Computed values

## Rb3TaSe2Po2 (110) surface (Fmm2), t_film = 12.7 Å
HSE12 results
valence band maximum below the vacuum level: 5.36 eV

## Heusler FeCo$_{2}$Si, Na substituting for Co, 1 out of 16
r2SCAN meta-GGA results
ΔE_sub: 3.83 eV

## Li2AgVS3Se (Cm)
r2SCAN meta-GGA results
density: 2.721 g/cm³
average nearest-neighbor distance: 2.292 Å
mean Ag–neighbor distance (4 nearest neighbors): 2.537 Å
mean Li–neighbor distance (4 nearest neighbors): 2.462 Å

## IrRh2Pt (110) surface (P4/mmm), t_film = 9.6 Å
DFT-LDA results
work function φ: 5.42 eV

## MgCdTe2 (R3m)
mBEEF results
remark: doubtful: it includes the strain energy of another functional's geometry
enthalpy of formation: -0.79 eV/atom

## Mg3Y3CuGe2 (10-10) surface (P-62m), t_film = 18.6 Å
GGA-PBEsol results
work function φ: 3.07 eV

## Co3Ge2 (10-11) surface (R-3m), t_film = 4.2 Å
LDA+SOC results
magnetization M: 0.56 Bohr magnetons per atom

## SnPt2S2Se4 (Cm), neutral Se vacancy (site 2 of 4), 36-atom cell
BEEF-vdW results
theoretical largest gap near E_F: 0.301 eV
theoretical energy of the lowest unoccupied state relative to the highest occupied state: 0.301 eV

## CdMg3S3Se (Amm2)
MS2 results
harmonic average of the effective mass of holes over crystal directions: 0.537 m_0

## NiAs-type aluminum phosphide, carbon-on-phosphorus substitution (CP), 1 out of 18
HSE06 hybrid DFT results
remark: doubtful: it includes the strain energy of another functional's geometry
ΔE_sub: 2.44 eV

## TiNbGe (P4/nmm)
r2SCAN meta-GGA results
volume per atom: 16.3 Å3/atom

## RbVP2S7 (C2)
PBEsol+DMFT results
maximum dynamically screened moment of a d shell in the paramagnetic state: 2.056 μ_B
largest instantaneous d-shell magnetic moment: 2.355 μ_B

## NbW3S7Se (P3m1), neutral S vacancy (site 3 of 7), 36-atom cell, from the pure elements
rev-vdW-DF2 results
ΔE_f: 3.57 eV

## BaSr2Cu (R-3m)
GGA-PBEsol results
minimum optical phonon frequency ω_min at the Γ point (imaginary modes negative): 25.83 cm^-1

## Pb2CdSnTe4 (11-20) surface (R3m), t_film = 4.5 Å
HSE06 hybrid DFT results
theoretical bandgap: 1.62 eV

## BaMg2AuSi (100) surface (I4mm), t_film = 4.5 Å
optB88-vdW results
work function φ: 2.82 eV